DFT results

[HISS] O vacancy with added Cl near the amorphous SiO2/amorphous InGaZnO4 interface (model 2), 1.3 Å from interface 2 on the amorphous InGaZnO4 side (remark: one site in one model; not checked against measurements): chlorine binding energy (positive when bound, relative to the free atom) for EF at the bottom of the conduction band of amorphous InGaZnO4 = 3.15 eV